We ran PBE0-D3(BJ) on the gas-phase reaction Ti(NiPr2)4 → TiH(NiPr2)3 + iPrN=CMe2 and found that its transition-state imaginary wavenumber (magnitude) is 219 cm⁻¹, its transition-state C-H bond length (bond being broken) is 1.835 Å, its transition-state Ti-N bond length (bond being broken) is 2.668 Å and its interatomic distance between titanium and hydrogen in the transition state, for the bond that forms is 1.773 Å. When the gas-phase reaction VO(OiPr)3 + NH3 → VO(NH2)(OiPr)2 + iPrOH is calculated with PBE0-D3(BJ), the transition-state imaginary wavenumber (magnitude) is 565 cm⁻¹, the transition-state N-H bond length (bond being broken) is 1.419 Å, the transition-state V-O bond length (bond being broken) is 2.074 Å, the interatomic distance between oxygen and hydrogen in the transition state, for the bond that forms is 1.089 Å and the interatomic distance between vanadium and nitrogen in the transition state, for the bond that forms is 2.058 Å. We ran PBE0-D3(BJ) on the gas-phase reaction Ru(dmap)3 + H2O → Ru(OH)(dmap)2 + Hdmap (dmap: 1-dimethylamino-2-propoxo) and found that its transition-state imaginary wavenumber (magnitude) is 724 cm⁻¹, its transition-state O-H bond length (bond being broken) is 1.283 Å, its transition-state Ru-O bond length (bond being broken) is 2.130 Å, its interatomic distance between oxygen and hydrogen in the transition state, for the bond that forms is 1.153 Å and its interatomic distance between ruthenium and oxygen in the transition state, for the bond that forms is 2.142 Å. We ran PBE0-D3(BJ) on the gas-phase reaction Ta(NtBu)(NMe2)3 + HF → Ta(NtBu)F(NMe2)2 + HNMe2 and found that its transition-state imaginary wavenumber (magnitude) is 192 cm⁻¹, its transition-state F-H bond length (bond being broken) is 1.071 Å, its transition-state Ta-N bond length (bond being broken) is 2.122 Å, its interatomic distance between nitrogen and hydrogen in the transition state, for the bond that forms is 1.364 Å and its interatomic distance between tantalum and fluorine in the transition state, for the bond that forms is 2.716 Å. We ran PBE0-D3(BJ) on the gas-phase reaction Ga(OiPr) → Ga(OH) + propene and found that its transition-state imaginary wavenumber (magnitude) is 1940 cm⁻¹, its transition-state C-H bond length (bond being broken) is 1.351 Å, its transition-state O-C bond length (bond being broken) is 1.948 Å and its interatomic distance between oxygen and hydrogen in the transition state, for the bond that forms is 1.300 Å. We ran PBE0-D3(BJ) on the gas-phase reaction Zr(NMe2)3(NEt2) → ZrH(NMe2)3 + EtN=CHMe and found that its transition-state imaginary wavenumber (magnitude) is 208 cm⁻¹, its transition-state C-H bond length (bond being broken) is 2.227 Å, its transition-state Zr-N bond length (bond being broken) is 2.403 Å and its interatomic distance between zirconium and hydrogen in the transition state, for the bond that forms is 1.951 Å. When the gas-phase reaction Mg(NHMe)2 → MgH(NHMe) + HN=CH2 is calculated with PBE0-D3(BJ), the transition-state imaginary wavenumber (magnitude) is 377 cm⁻¹, the transition-state C-H bond length (bond being broken) is 1.966 Å, the transition-state Mg-N bond length (bond being broken) is 2.122 Å and the interatomic distance between magnesium and hydrogen in the transition state, for the bond that forms is 1.803 Å. We ran PBE0-D3(BJ) on the gas-phase reaction HN(CH3)2 → CH3NCH2 + H2 and found that its ν_imag of the transition state (magnitude) is 2145 cm⁻¹, its breaking C-H bond distance at the TS is 1.517 Å, its breaking N-H bond distance at the TS is 1.447 Å and its length of the forming H-H bond at the TS is 1.068 Å. When the gas-phase reaction Zn(OEt)2 → ZnH(OEt) + MeCHO is calculated with PBE0-D3(BJ), the transition-state imaginary wavenumber (magnitude) is 588 cm⁻¹, the transition-state C-H bond length (bond being broken) is 1.625 Å, the transition-state Zn-O bond length (bond being broken) is 2.017 Å and the interatomic distance between zinc and hydrogen in the transition state, for the bond that forms is 1.631 Å. When the gas-phase reaction SiH(NMe2)3 → Si(NMe2)2 + HNMe2 is calculated with PBE0-D3(BJ), the transition-state imaginary wavenumber (magnitude) is 1484 cm⁻¹, the transition-state Si-H bond length (bond being broken) is 1.612 Å, the transition-state Si-N bond length (bond being broken) is 1.909 Å and the interatomic distance between nitrogen and hydrogen in the transition state, for the bond that forms is 1.389 Å. We ran PBE0-D3(BJ) on the gas-phase reaction SeI2 + NH3 → SeI(NH2) + HI and found that its transition-state imaginary wavenumber (magnitude) is 358 cm⁻¹, its transition-state N-H bond length (bond being broken) is 1.480 Å, its transition-state Se-I bond length (bond being broken) is 3.616 Å, its interatomic distance between iodine and hydrogen in the transition state, for the bond that forms is 1.770 Å and its interatomic distance between selenium and nitrogen in the transition state, for the bond that forms is 1.861 Å. When the gas-phase reaction Si2Cl6 + H2O → SiCl3(OH) + SiHCl3 is calculated with PBE0-D3(BJ), the transition-state imaginary wavenumber (magnitude) is 727 cm⁻¹, the transition-state O-H bond length (bond being broken) is 1.077 Å, the R(Si-Si) at the transition state, bond breaking is 2.912 Å, the interatomic distance between silicon and hydrogen in the transition state, for the bond that forms is 2.004 Å and the interatomic distance between silicon and oxygen in the transition state, for the bond that forms is 1.774 Å.